DFT results

r²SCAN molecular dynamics gives the recoil ejection of SiH from the surface of α-cristobalite SiO2(101) with 4.9 Si-H per nm² (entire SiH fragment knocked perpendicularly away from the surface, initially held by 3 Si–O bonds with its Si atom 1.35 Å lower than the highest atom, lateral cell area 1.63 nm², 0 K) (remark: not checked against measurements) an outward translational energy of desorbed SiH (estimated, 23.13 eV recoil) of 0.98 eV.
r²SCAN molecular dynamics gives the recoil ejection of SiH from the surface of H/Si(100)-(2×1) (two H per dimer, one on each atom) (kick 25° from the outward normal at a random open azimuth to the group SiH as a whole, which has 3 Si-Si bonds to the surface and whose Si lies 1.39 Å below the highest atom, 1.18 nm² cell at 0 K) (remark: not checked against measurements) an outward translational energy of desorbed SiH (estimated, 9.44 eV recoil) of 0.17 eV, an outward translational energy of desorbed SiH (estimated, 9.959 eV recoil) of 0.57 eV and an outward translational energy of desorbed SiH (estimated, 11.3 eV recoil) of 1.77 eV.